Computed values

## Hg3BeSe4 (I-42m), cadmium interstitial
r2SCAN+rVV10 results
change in total magnetic moment of the cell on adding one Cd atom: 0.00 μ_B